With DFT-r2SCAN, we obtain for MgZrNb2O8 (P2) a cell length a of 4.816 Å, a lattice constant b of 5.701 Å and a length of lattice vector c of 5.082 Å.

Calculations on the (100) surface of Rb2VCl3F (Immm) (4.2 Å film) with r2SCAN+D3(BJ)-ATM (remark: not the ground state) yield an EA of 1.46 eV.

Calculations on a neutral Vac_I center (next to 2 Mg and 1 V) in a sheet of MgVI4 (36-atom cell) with r2SCAN+D3(BJ) yield a net spin magnetic moment per cell of 19 μB and a highest spin magnetic moment among all atomic sites of 3.124 μB.

With DFT-PBEsol, we obtain for the (110) surface plane of ReGaSi (P4/nmm) (6.7 Å film) an E_vac − EF of 4.36 eV.

With N12-SX, we obtain for ScTe3 (Cmcm) a density of electronic states g(E) within roughly 0.2 eV on either side of the Fermi level of 0.167 states/eV per atom.

With WC, we obtain for the (001) surface plane of Pb2CdTe3 (Immm) (19.9 Å film) an EA of 4.27 eV.

With N12, we obtain for a (001) film of Pt2SnBi (about 15 Å thick ({10-10} on the underlying hexagonal axes), with Sb for the outermost Bi) (remark: doubtful) a density of electronic states g(E) within roughly 0.2 eV on either side of the Fermi level of 0.482 states/eV per atom.

Calculations on Y2VIr3 (R-3m) with PET-OMAD-S (machine-learned potential) yield an incompressibility of 175 GPa.

With HISS, we obtain for the (110) surface plane of NaTaN2 (I-42d) (15.0 Å film) a VBM depth below vacuum of 4.71 eV.

Calculations on the (001) surface plane of baryte-type CsMnO4 (4.0 Å film) with DFT (LDA) yield a VBM depth below vacuum of 7.23 eV.

With DFT-r2SCAN, we obtain for the (100) surface plane of ScAgSe2 (P2_12_12_1) (6.0 Å film) a surface energy per unit area of 0.63 J/m2.

With DFT-PBEsol, we obtain for Pb4S2SeTe (C2/m) a heat of formation of -0.49 eV per atom.

With DFT-PBEsol, we obtain for YHf4Co5 (P4/mmm) an incompressibility of 150 GPa.

Calculations on a C_O center (5-fold site) in KBa3Ru2O9 (P-3m1) (1 in 18) with HSE12s (remark: not the ground state) yield a net spin magnetic moment per cell of 8 μB and a highest spin magnetic moment among all atomic sites of 1.696 μB.

With DFT-HSE06, we obtain for a neutral La_Ga center (next to 7 Ga, 1 La and 6 Zn) in LaZn5Ga7 (C2) (26-atom cell) a density of electronic states g(E) within roughly 0.4 eV on either side of the Fermi level of 0.325 states/eV per atom.

Calculations on TlInZrBr6 (R3) with DFT-HSE06 (remark: doubtful: it includes the strain energy of another functional's geometry) yield a mixing energy relative to Tl2ZrBr6 and In2ZrBr6 in the R-3 structure of -0.218 meV atom⁻¹.

With optPBE-vdW, we obtain for a S_O center in Li2CuO2 (C2/m) (1 in 12) (remark: doubtful: the moment doesn't fit the electron count, so bands are partly filled on this k-mesh) a net spin magnetic moment per cell of 5.424 μB and a highest spin magnetic moment among all atomic sites of 0.543 μB.

Calculations on LaYAg2 (P4/mmm) with PET-OMat-S (machine-learned potential) yield an atomic volume of 26.1 Å^3/atom.

Calculations on a neutral V_Ga center (site 2 of 2) in Cu11Ga3 (Pm) (28-atom cell, Ga-rich) with DFT-r2SCAN yield an E_f of 1.74 eV.

With HISS, we obtain for a sheet of SnSe (P21/m) (1 layer) (remark: doubtful: the cells may differ in a second way, such as a distortion that only some of them made, so their differences needn't come from the stated change) a calculated minimum direct band gap of 1.579 eV and a directionally averaged hole effective mass (harmonic mean) of 0.112 m₀. In the lab, bulk SnSe (Pnma) shows a smallest direct gap of 1.3 eV (bulk).

With DFT-r2SCAN, we obtain for Sc3RuCoAl2Ga2 (Pm) an average distance between Ga and its 4 nearest neighbours of 2.680 Å and an average distance between Al and its 4 nearest neighbours of 2.614 Å.

Calculations on a neutral H interstitial in Y3Pt12Ga (P4/mmm) (32-atom cell) with optPBE-vdW yield a density of electronic states g(E) within roughly 0.4 eV on either side of the Fermi level of 0.570 states/eV per atom.

Calculations on a Pd_Ni center (site 2 of 2) in Ni2Cu2Al3 (R3m) (12.5% Pd) with DFT (LDA) yield a density of electronic states g(E) within roughly 0.4 eV on either side of the Fermi level of 0.532 states/eV per atom.

With GAM, we obtain for Mo3Cu (Pm-3n) an atomic volume of 14.9 Å^3/atom.

With DFT-HSE06, we obtain for the (110) surface plane of Heusler TaCo2Ga (6.2 Å film) a magnetization M of 0.55 Bohr magnetons per atom.

Calculations on Mg7In (Fm-3m) with DFT (LDA) (remark: doubtful) yield a density of electronic states g(E) within roughly 0.4 eV on either side of the Fermi level of 0.421 states/eV per atom.

Calculations on Nb5Cr4Fe (P4/mmm) with r2SCAN+rVV10 (remark: doubtful: it includes the strain energy of another functional's geometry) yield a heat of formation of 0.13 eV per atom.

Calculations on Mg2ZnO3 (Ama2) with DFT-r2SCAN yield a cell length a of 5.587 Å, a lattice constant b of 7.896 Å and a length of lattice vector c of 7.855 Å.

With DFT-PBEsol, we obtain for Cd substituting for Sb in AuSbS2 (P-1) (1 in 8) a cell length a of 4.072 Å, a lattice constant b of 9.397 Å, a length of lattice vector c of 10.94 Å, an average bond length at the dopant site (3 nearest neighbors) of 2.573 Å and a ΔV/V (per-atom volumes) of -0.377 %.

Calculations on a neutral V_N center (site 3 of 3) in Sc5AlN6 (P-3m1) (48-atom cell) with DFT-r2SCAN yield a mean outward relaxation of the nearest neighbours around the defect of 0.064 Å and a maximum host-atom displacement of 0.068 Å.

With DFT-r2SCAN, we obtain for a (11-20) film of W2C (about 10 Å thick, with Mo for the outermost W) an E_vac − EF of 3.47 eV.

With BEEF-vdW, we obtain for a Mn_Ru center in B2 RuSi (1 in 16) a density of electronic states g(E) within roughly 0.4 eV on either side of the Fermi level of 0.167 states/eV per atom.